Calculations on triclinic C₃S₂Cl₄ (#2) with vdW-DF2 yield a net spin moment of 0.00 μ_B/atom.

Calculations on orthorhombic FeOF (#31) with r2SCAN+rVV10 yield a largest altermagnetic splitting between spin-up and spin-down bands of 0.44 eV, an avg. altermagnetic splitting ΔE_avg of 0.102 eV and an altermagnetic (AM) stabilisation energy ΔE = min(E_non-AM) − min(EAM) of 26.7 meV per magnetic atom.

Calculations on monoclinic Mo₃HSI₃ (#12) with HSE yield a computed direct band gap of 2.22 eV.

Calculations on LuAgTe2 (R-3m) with r2SCAN+rVV10 yield a computed energy band gap of 1.05 eV.

Calculations on cubic Rh₂Sb (#225) with r²SCAN yield a mass per unit volume of 10.08 g/cm³, an E_coh per atom of 4.82 eV atom⁻¹ and a total DOS at the Fermi energy of 0.40 per eV per atom.

With vdW-DF3-opt2, we obtain for orthorhombic ErCl₃ (#63) a mass per unit volume of 4.96 g/cm³ and an energy relative to competing phases of -485 meV/atom. When ErCl3 (monoclinic, C2/m) is measured, the density is 3.77 g/cm³ (298 K, X-ray density).

With HSE, we obtain for orthorhombic YbSbO₄ (#65) a maximum local magnetic moment of 0.98 μ_B and a net magnetization of 0.15 T.

Calculations on rhombohedral CrCuSe₂ (#160) with r2SCAN+rVV10 yield a maximum local magnetic moment of 2.93 μ_B, a net magnetization of 0.00 T and an energetic preference for ferromagnetism over the lowest-lying alternative ordering of -3 meV per magnetic atom.